{"compound": "uncovered (111) face of iridium", "system": "band of the Ir-F stretch of F bonded to Ir and Mo (2 modes per cell) at the reacting site after the step MoF6 → MoF5* + F*, 1.0 nm² cell", "method": "GGA-PBEsol", "remark": "the product may have lower forms", "mean internuclear distance r of the bonds taking part in the stretch [angstrom]": 2.100}
{"compound": "amorphous Ga-Zn oxide (Ga:Zn = 2:1)", "system": "O atom (neighbours Ga at 1.93 Å (which has 4 O), Ga at 1.94 Å (4 O), Zn at 2.03 Å (4 O), Ga at 2.09 Å (5 O); 3.52 Å from the defect) at an O vacancy holding one H (charge +1; as H on metal; the missing O was bonded to 3 Ga; nearest metals Ga at 1.6 Å, Ga at 2.7 Å, Ga at 3.2 Å, Ga at 3.4 Å and Zn at 3.4 Å)", "method": "LAK ΔSCF on r²SCAN geometries", "remark": "not checked against measurements; a learned potential made the glass; without the cell's charged background, about 0.2 eV higher per unit of positive charge", "ΔEB(O 1s) with respect to the pristine-film O average [eV]": 0.10}
{"compound": "polar orthorhombic hafnia", "space_group": "#29", "system": "W-on-Hf substitution, charge -1, spin 3/2, about C1 symmetry, nucleus: Hf with 7 O at 2.05 to 2.22 Å, 3.4 Å from the atom with the most spin", "method": "HSE", "remark": "hardly checked against measurements for such a metal; the electron may be partly the host's own; the isotropic part lacks core polarization", "Hf-177 isotropic HFCC [MHz]": 8.91, "¹⁷⁷Hf dipolar HFC A_dip (A∥ = A_iso + 2A_dip) [MHz]": -0.22}
{"compound": "loss of one F atom from adsorbed PFO to the Pt(111) surface, leaving PO* and F*", "method": "rev-vdW-DF2", "remark": "this method missed its lab check", "forward activation barrier from the adsorbed reactant [eV]": 1.10}
{"compound": "aqueous conversion of [TeO(HO2)(OH)2]⁻ (seesaw, singlet, ligand bound by 1 O, protonated at O) to [TeO2(HO2)]⁻ (trigonal pyramidal, singlet, ligand bound by 1 O, protonated at O)", "system": "balanced by liquid water; ligand, in any protonation state: peroxide", "method": "PBE0-D3(BJ)/SMD//B3LYP-D4 with no outer waters", "remark": "not checked against measurements", "standard Gibbs energy change at 25 °C [kJ/mol]": 8.9}
{"compound": "uncovered (111) face of copper", "system": "Ir atom (bonded to 5 C, and to 4 Cu of the surface) of intact adsorbed (1,3-cyclohexadiene)(methylcyclopentadienyl)iridium, coverage 0.67 per nm²", "method": "r²SCAN on r²SCAN+rVV10 geometries", "remark": "partly dissociated, with a bond stretched by over 18%", "initial-state Bader charge of Ir (no core hole) [e]": 0.14, "Q_Bader of Ir (final state, incl. core-hole charge) [e]": -0.04, "screening electrons gained by the adsorbate with the core hole (Bader count, which overstates charge transfer)": 1.02}
{"compound": "amorphous indium gallium zinc oxide with an atomic ratio of In:Ga:Zn = 2:1:1", "system": "In atom (bonded to 7 O; 2.95 Å from the defect) at interstitial H (charge -1; as a hydroxyl; nearest metals Ga at 2.2 Å, Zn at 2.3 Å, In at 2.4 Å, In at 3.0 Å and In at 3.0 Å)", "method": "HSE06 on r²SCAN geometries", "remark": "such values missed their lab check, which had only other elements; a learned potential made the glass; it may ionize in a larger cell; metals trap two of the electrons, and in HSE06 such forms are almost never as stable as charge +1", "¹¹⁵In NQCC (C_Q) [MHz]": -339}
{"compound": "the third intermediate in the aqueous cleavage of the Si-N bond of SiF3-NHSi(CH3)3 (a cluster model of SiCN) by HF2⁻", "system": "3 further explicit waters, etchant at 1 mol/L, associative path; at this point: adduct", "method": "B3LYP-D4/C-PCM", "Si–N distance to the leaving group [angstrom]": 1.953, "new Si–O bond length [angstrom]": 1.845, "∠(new ligand–central atom–leaving group) [°]": 89}